Nb2CoZn (space group P4/mmm)
functional: PET-OMat-S (machine-learned potential)
minimum optical phonon frequency ω_min at the Γ point (imaginary modes negative): 123.7 cm-1

Pb5GeO8 (space group P-1)
functional: DFT-LDA
remark: doubtful: it includes the strain energy of another functional's geometry
formation energy from the elements: -1.4 eV/atom

MnNi2Al3 (space group P4/mmm)
functional: TASK
589 nm reflectivity: 51.16 %
refractive index at 589 nm: 2.050
k at 589 nm: 2.736
refractive index at 193 nm: 1.847
k at 193 nm: 2.099

Ba2GdSbO6 double perovskite
functional: DFT (PBEsol)
unit-cell edge length a: 8.459 Å
mass density: 7.128 g/cm3
mean distance to the closest neighbouring atom: 2.219 Å
observed: a = 8.488 Å, density 7.054 g/cm³